First-principles data

We ran HSE06 hybrid DFT on Ir at an interstitial site in monoclinic hafnium(IV) oxide (total spin moment of 1 μB in the 0 charge state and 0 μB in the -1 charge state, with a metastable structure in the 0 charge state) (remark: one charge is never the lowest (negative U)) and found that its transition level ε(1-/0) measured from the VBM is 3.40 eV and its transition level ε(1-/0) measured down from the CBM is 2.32 eV.